| formula | space group | system | method | remark | result |
|---|---|---|---|---|---|
| IrSbS | Pbca | Cl on S's site | r2SCAN with HSE06 band edges | further charges may be stable | number of unpaired electrons in the +1 charge state 0.00; number of unpaired electrons in the 0 charge state 1 |
| Mg2ZnN2 | I4/mmm | Cr on Mg's site | r2SCAN with HSE06 band edges | further charges may be stable | number of unpaired electrons in the +3 charge state 1; number of unpaired electrons in the +2 charge state 2 |
| okayamalite (Ca2SiB2O7) | - | Va_O, 8f site at (0.08, 0.18, 0.81) | r2SCAN with HSE06 band edges | further charges may be stable | number of unpaired electrons in the +2 charge state 0.00; number of unpaired electrons in the 0 charge state 0.00; number of unpaired electrons in the -1 charge state 1; number of unpaired electrons in the -2 charge state 0.00 |
| CdO | Fm-3m | N on O's site | r2SCAN with HSE06 band edges | - | number of unpaired electrons in the +1 charge state 2; number of unpaired electrons in the 0 charge state 1 |
| K3VO3S | P21/m | F_O, 2e site (0.69, 0.25, 0.52) | r2SCAN with HSE06 band edges | - | number of unpaired electrons in the +1 charge state 0.00; number of unpaired electrons in the 0 charge state 1 |
| ordered ZnSiAs0.5P1.5 | C2 | Nb_Si | r2SCAN with HSE06 band edges | - | number of unpaired electrons in the +1 charge state 0.00; number of unpaired electrons in the 0 charge state 1; number of unpaired electrons in the -1 charge state 2 |
| post-perovskite MgGeO3 | Cmcm | interstitial Mg | r2SCAN with HSE06 band edges | - | number of unpaired electrons in the +2 charge state 0.00; number of unpaired electrons in the +1 charge state 1; number of unpaired electrons in the 0 charge state 0.00 |
| BaSb2F12 | P-1 | Si_Sb | r2SCAN+rVV10 with HSE06 band edges | further charges may be stable | number of unpaired electrons in the 0 charge state 1; number of unpaired electrons in the -1 charge state 0.00 |
| Ca3ZrSi2O9 | P21/c | O vacancy, site 4e at 0.34 0.61 0.02 | r2SCAN with HSE06 band edges | - | number of unpaired electrons in the +2 charge state 0.00; number of unpaired electrons in the +1 charge state 1; number of unpaired electrons in the 0 charge state 0.00; number of unpaired electrons in the -1 charge state 1 |
| ZnGa2GeN4 | I-42m | Va_Zn | r2SCAN with HSE06 band edges | - | number of unpaired electrons in the -1 charge state 1; number of unpaired electrons in the -2 charge state 0.00 |
| Ag2In2Te3S | C2 | Mn on In's site | r2SCAN+rVV10 with HSE06 band edges | - | number of unpaired electrons in the 0 charge state 4; number of unpaired electrons in the -1 charge state 5 |
| Hg2ZnS3 | Cmc21 | Eu_Hg | r2SCAN with HSE06 band edges | - | number of unpaired electrons in the +1 charge state 6; number of unpaired electrons in the 0 charge state 7 |
| AgCu2NbSe4 | P-42m | V on Nb's site | r2SCAN+rVV10 with HSE06 band edges | - | number of unpaired electrons in the 0 charge state 0.00; number of unpaired electrons in the -1 charge state 1 |
| Lu2Sn2O7 | Fd-3m | interstitial Lu | r2SCAN with HSE06 band edges | further charges may be stable | number of unpaired electrons in the +3 charge state 0.00; number of unpaired electrons in the +2 charge state 1 |
| MgGa2SnAs4 | I-42m | Ga vacancy | r2SCAN+rVV10 with HSE06 band edges | further charges may be stable | number of unpaired electrons in the +1 charge state 0.00; number of unpaired electrons in the -1 charge state 0.00; number of unpaired electrons in the -2 charge state 1; number of unpaired electrons in the -3 charge state 0.00 |
| Zn4B6O13 | I-43m | Va_B | r2SCAN with HSE06 band edges | - | number of unpaired electrons in the +1 charge state 0.00; number of unpaired electrons in the 0 charge state 1; number of unpaired electrons in the -1 charge state 2; number of unpaired electrons in the -2 charge state 1; number of unpaired electrons in the -3 charge state 0.00 |
| ZnAl10O16 | R3m | Cl_O, 9b (0.17, 0.83, 0.76) | r2SCAN with HSE06 band edges | further charges may be stable | number of unpaired electrons in the +1 charge state 0.00; number of unpaired electrons in the 0 charge state 1 |
| PbTi2O6 | C2/m | Al_Ti | r2SCAN with HSE06 band edges | - | number of unpaired electrons in the +2 charge state 1; number of unpaired electrons in the +1 charge state 0.00; number of unpaired electrons in the -1 charge state 0.00 |
| AgAlGe2O6 | C2/c | Mn_Al | r2SCAN with HSE06 band edges | further charges may be stable | number of unpaired electrons in the +1 charge state 3; number of unpaired electrons in the 0 charge state 4; number of unpaired electrons in the -1 charge state 5 |
| Ba2BN2F | Pnma | Be_B | r2SCAN with HSE06 band edges | - | number of unpaired electrons in the 0 charge state 1; number of unpaired electrons in the -1 charge state 0.00 |
| clinopyroxene CaZnGe2O6 | C2/c | N on O's site, site 8f at 0.14 0.03 0.02 | r2SCAN with HSE06 band edges | - | number of unpaired electrons in the +3 charge state 0.00; number of unpaired electrons in the +2 charge state 1; number of unpaired electrons in the +1 charge state 0.00; number of unpaired electrons in the 0 charge state 1; number of unpaired electrons in the -1 charge state 0.00 |
| ordered Hf0.75Zr0.25O2 | P-1 | Cl_O, 2i position, fractional coordinates 0.43, 0.35, 0.83 | r2SCAN with HSE06 band edges | further charges may be stable | number of unpaired electrons in the +1 charge state 0.00; number of unpaired electrons in the 0 charge state 1 |
| zinc-blende CdTe | F-43m | Cd_i | r2SCAN+rVV10 with HSE06 band edges | further charges may be stable | number of unpaired electrons in the +2 charge state 0.00; number of unpaired electrons in the +1 charge state 1; number of unpaired electrons in the 0 charge state 0.00 |
| CaBi2Ta2O9 | Cmc21 | Ca vacancy | r2SCAN with HSE06 band edges | - | number of unpaired electrons in the -1 charge state 1; number of unpaired electrons in the -2 charge state 0.00 |
| ordered ZrSe0.5S1.5 | C2/m | Zr_i | r2SCAN+rVV10 with HSE06 band edges | further charges may be stable | number of unpaired electrons in the +4 charge state 0.00; number of unpaired electrons in the +3 charge state 1; number of unpaired electrons in the +2 charge state 0.00 |
| BeAl2SiN4 | I-42m | Mn_Al | r2SCAN with HSE06 band edges | - | number of unpaired electrons in the +2 charge state 2; number of unpaired electrons in the +1 charge state 3; number of unpaired electrons in the 0 charge state 4; number of unpaired electrons in the -1 charge state 5 |
| CaHfSiO5 | C2/c | O vacancy, site 4e at 0 0.09 0.25 | r2SCAN with HSE06 band edges | further charges may be stable | number of unpaired electrons in the +2 charge state 0.00; number of unpaired electrons in the +1 charge state 1; number of unpaired electrons in the 0 charge state 0.00; number of unpaired electrons in the -1 charge state 1; number of unpaired electrons in the -2 charge state 0.00 |
| Cu2CdGeTe2Se2 | C2 | Va_Ge | r2SCAN+rVV10 with HSE06 band edges | further charges may be stable | number of unpaired electrons in the +2 charge state 0.00; number of unpaired electrons in the 0 charge state 0.00; number of unpaired electrons in the -2 charge state 2; number of unpaired electrons in the -3 charge state 1 |
| T-YTaO4 | I41/a | Ta on Y's site | r2SCAN with HSE06 band edges | further charges may be stable | number of unpaired electrons in the +2 charge state 0.00; number of unpaired electrons in the +1 charge state 1; number of unpaired electrons in the 0 charge state 2 |
| Ag2HgGeS4 | I-42m | Hg on Ge's site | r2SCAN with HSE06 band edges | - | number of unpaired electrons in the +1 charge state 1; number of unpaired electrons in the 0 charge state 0.00; number of unpaired electrons in the -2 charge state 0.00 |
| Tl3VSe4 | I-43m | Tl_Se | r2SCAN+rVV10 with HSE06 band edges | - | number of unpaired electrons in the +2 charge state 1; number of unpaired electrons in the +1 charge state 2; number of unpaired electrons in the 0 charge state 3; number of unpaired electrons in the -1 charge state 2; number of unpaired electrons in the -2 charge state 1 |
| K3AlAs2 | P-1 | vanadium substituting for aluminum, 2i position, fractional coordinates 0.17, 0.11, 0.51 | r2SCAN+rVV10 with HSE06 band edges | - | number of unpaired electrons in the +2 charge state 0.00; number of unpaired electrons in the +1 charge state 1; number of unpaired electrons in the 0 charge state 2 |